First-principles data

Task: estimate the optB88-vdW result for Mg5MnPt6 (Immm) (remark: not the ground state).
Answer: near-Fermi-level density of states (DOS, window half-width ≈ 0.4 eV) 0.257 states/eV per atom, near-EF spin polarization -8.37 % and maximum local spin moment 3.805 Bohr magnetons